Computed values

We ran HSE06 on r²SCAN geometries on an O atom (bonded to 3 Ga; 2.82 Å from the defect) at an O vacancy holding two H (charge +2; as one H on metal and a hydroxyl; the missing O was bonded to 3 Ga; nearest metals Ga at 1.8 Å, Ga at 2.1 Å, Ga at 2.1 Å, Ga at 3.1 Å and Ga at 3.6 Å) in amorphous In-Ga oxide (In:Ga = 1:5) (remark: such values missed their lab check; a learned potential made the glass) and found that its ¹⁷O C_Q is 5.82 MHz.